clean RuAl(110) surface, surface Ru atom (bonded to 6 Al and 4 Ru, and to Cl of the adsorbate; 0.1 Å above the adsorbate-free surface's top heavy atom) beside intact adsorbed PCl3, coverage 1.00 per nm² by r2SCAN+rVV10 (remark: at best metastable, as a reacted form is lower) → d_min(Ru–Al) 2.57 Å, longest Ru–Al bond 2.65 Å, smallest bonded Ru–Ru distance 2.97 Å, d_max(Ru–Ru) 3.04 Å, surface–adsorbate Ru–Cl bond length 2.46 Å